Calculations on a Sr_Si center in zincblende Ge0.5Si0.5 (ordered model, charge state 0, off-center Sr after relaxation, akin to a vacancy–interstitial complex) with HSE06 (partly with r2SCAN force constants) + T-matrix (remark: not checked against measurements; rough, as its electronic state depends on the k-points; the real, disordered material conducts heat much less well; rough, as an atom is too loosely held to be harmonic) yield a lowest resonant phonon-scattering frequency, sharp or broad, from the scattering phase shifts of 0.90 THz.
Calculations on a vacancy on P's site in zinc-blende GaP (space group F-43m) (charge +1) with r2SCAN + T-matrix (remark: not checked against measurements; the defect's scattering is probably a little low; a charged defect's resonance can depend on the cell's size; a lower structure may have been missed; this charge state may not be the stable one; rough, as an atom is too loosely held to be harmonic) yield a lowest resonant phonon-scattering frequency, sharp or broad, from the scattering phase shifts of 0.87 THz.
With HSE06 (partly with r2SCAN force constants) + T-matrix, we obtain for a Zn_i center in rocksalt magnesium oxide (charge-neutral) (remark: not checked against measurements) a lowest resonant phonon-scattering frequency, sharp or broad, from the scattering phase shifts of 3.0 THz.
Calculations on Mg on Be's site in wurtzite BeO (space group P63mc) (charge -2) with HSE06 (partly with r2SCAN force constants) + T-matrix (remark: not checked against measurements; the defect's scattering is probably a little low; a charged defect's resonance can depend on the cell's size) yield a lowest resonant phonon-scattering frequency, sharp or broad, from the scattering phase shifts of 3.6 THz.
Calculations on a H_As center in zincblende indium arsenide (+2 charge state, H relaxes to an interstitial-like position next to the vacated site) with r2SCAN + T-matrix (remark: not checked against measurements; the defect's scattering is probably a little low; a charged defect's resonance can depend on the cell's size; the host's gap nearly or wholly closes in this functional) yield a lowest resonant phonon-scattering frequency, sharp or broad, from the scattering phase shifts of 1.3 THz.
With PBEsol (partly with r2SCAN force constants) + T-matrix, we obtain for interstitial W in BN (space group F-43m) (neutral) (remark: not checked against measurements; from a small supercell, whose images affect the defect strongly) a lowest resonant phonon-scattering frequency, sharp or broad, from the scattering phase shifts of 4.8 THz.
With PBEsol (partly with r2SCAN force constants) + T-matrix, we obtain for La on Ga's site in zinc-blende GaAs (space group F-43m) (neutral, La relaxed off the site) (remark: not checked against measurements; from a small supercell, whose images affect the defect strongly) a lowest resonant phonon-scattering frequency, sharp or broad, from the scattering phase shifts of 1.4 THz.
Calculations on interstitial Zn in beta-Si3N4 (space group P63/m) (neutral) with PBEsol (partly with r2SCAN force constants) + T-matrix (remark: not checked against measurements; this method makes the pure crystal's conductivity far too high; rough, as an atom is too loosely held to be harmonic) yield a lowest resonant phonon-scattering frequency, sharp or broad, from the scattering phase shifts of 0.89 THz.
Calculations on interstitial B in 4H-SiC (space group P63mc) (4H polytype, charge +1) with PBEsol (partly with r2SCAN force constants) + T-matrix (remark: not checked against measurements; the defect's scattering is probably a little low; a charged defect's resonance can depend on the cell's size; from a small supercell, whose images affect the defect strongly) yield a lowest resonant phonon-scattering frequency, sharp or broad, from the scattering phase shifts of 7.0 THz.
Calculations on Bi on Si's site in diamond cubic Si (space group Fd-3m) (charge +1) with r2SCAN + T-matrix (remark: not checked against measurements) yield a lowest resonant phonon-scattering frequency, sharp or broad, from the scattering phase shifts of 2.1 THz.
With HSE06 (partly with r2SCAN force constants) + T-matrix, we obtain for a C_i center in zincblende boron phosphide (space group #216) (charge-neutral) (remark: not checked against measurements; from a small supercell, whose images affect the defect strongly) a lowest resonant phonon-scattering frequency, sharp or broad, from the scattering phase shifts of 4.4 THz.
Calculations on interstitial Co in wurtzite AlN (space group P63mc) (charge +1, 2 unpaired electrons) with r2SCAN + T-matrix (remark: not checked against measurements; the defect's scattering is probably a little low; a charged defect's resonance can depend on the cell's size; leaves out scattering by the defect's spin or reorientation) yield a lowest resonant phonon-scattering frequency, sharp or broad, from the scattering phase shifts of 4.4 THz.
With r2SCAN + T-matrix, we obtain for a C_Ge center in diamond-cubic germanium (space group #227) (charge-neutral) (remark: not checked against measurements) a lowest resonant phonon-scattering frequency, sharp or broad, from the scattering phase shifts of 3.8 THz.
Calculations on Mo on In's site in bixbyite In2O3 (space group Ia-3) (C2-symmetric In site, charge +3) with HSE06 (partly with r2SCAN force constants) + T-matrix (remark: not checked against measurements; the defect's scattering is probably a little low; a charged defect's resonance can depend on the cell's size) yield a lowest resonant phonon-scattering frequency, sharp or broad, from the scattering phase shifts of 2.7 THz.
With HSE06 (partly with r2SCAN force constants) + T-matrix, we obtain for a Zn_C center in cubic diamond (carbon) (charge-neutral, N↑ − N↓ = 2) (remark: not checked against measurements; leaves out scattering by the defect's spin or reorientation; rough, as its spin state depends on the k-points) a lowest resonant phonon-scattering frequency, sharp or broad, from the scattering phase shifts of 4.8 THz.
With PBEsol (partly with r2SCAN force constants) + T-matrix, we obtain for a Ta_Ga center in wurtzite gallium nitride (space group #186) (q = +2) (remark: not checked against measurements; the defect's scattering is probably a little low; a charged defect's resonance can depend on the cell's size; from a small supercell, whose images affect the defect strongly) a lowest resonant phonon-scattering frequency, sharp or broad, from the scattering phase shifts of 3.4 THz.
With HSE06 (partly with r2SCAN force constants) + T-matrix, we obtain for a S_O center in α-alumina (space group #167) (+4 charge state, S relaxes to an interstitial-like position next to the vacated site) (remark: not checked against measurements; the defect's scattering is probably a little low; a charged defect's resonance can depend on the cell's size) a lowest resonant phonon-scattering frequency, sharp or broad, from the scattering phase shifts of 3.5 THz.
Calculations on As on O's site in monoclinic HfO2 (space group P21/c) (threefold O site, charge +5, As relaxed off the site, like an interstitial beside a vacancy) with PBEsol (partly with r2SCAN force constants) + T-matrix (remark: not checked against measurements; the defect's scattering is probably a little low; a charged defect's resonance can depend on the cell's size; the host's anharmonic force constants fit less well than usual) yield a lowest resonant phonon-scattering frequency, sharp or broad, from the scattering phase shifts of 1.8 THz.
Calculations on Mg on Sn's site in rutile SnO2 (space group P42/mnm) (charge -2) with HSE06 (partly with r2SCAN force constants) + T-matrix (remark: not checked against measurements; the defect's scattering is probably a little low; a charged defect's resonance can depend on the cell's size) yield a lowest resonant phonon-scattering frequency, sharp or broad, from the scattering phase shifts of 4.7 THz.
Calculations on a Bi_In center in cubic indium phosphide (space group #216) (charge-neutral) with HSE06 (partly with r2SCAN force constants) + T-matrix (remark: not checked against measurements; from a small supercell, whose images affect the defect strongly) yield a lowest resonant phonon-scattering frequency, sharp or broad, from the scattering phase shifts of 1.5 THz.
Calculations on a Fe_Ga center in monoclinic gallium oxide (octahedral Ga site, charge state +1, 2 unpaired electrons) with PBEsol (partly with r2SCAN force constants) + T-matrix (remark: not checked against measurements; the defect's scattering is probably a little low; a charged defect's resonance can depend on the cell's size; leaves out scattering by the defect's spin or reorientation; the change in the bonds probably reaches beyond the atoms calculated; sensitive to a small gap between the defect's levels) yield a lowest resonant phonon-scattering frequency, sharp or broad, from the scattering phase shifts of 4.9 THz.
With HSE06 (partly with r2SCAN force constants) + T-matrix, we obtain for a Na_Al center in zincblende aluminum phosphide (q = -2) (remark: not checked against measurements; the defect's scattering is probably a little low; a charged defect's resonance can depend on the cell's size) a lowest resonant phonon-scattering frequency, sharp or broad, from the scattering phase shifts of 2.5 THz.
Calculations on a Ni_i center in zincblende boron arsenide (charge-neutral) with PBEsol (partly with r2SCAN force constants) + T-matrix (remark: not checked against measurements) yield a lowest resonant phonon-scattering frequency, sharp or broad, from the scattering phase shifts of 2.0 THz.
With PBEsol (partly with r2SCAN force constants) + T-matrix, we obtain for a Ta_Ga center in indium gallium zinc oxide (space group #160) (ordered structure, +2 charge state) (remark: not checked against measurements; the defect's scattering is probably a little low; a charged defect's resonance can depend on the cell's size; the real, disordered material conducts heat much less well) a lowest resonant phonon-scattering frequency, sharp or broad, from the scattering phase shifts of 2.9 THz.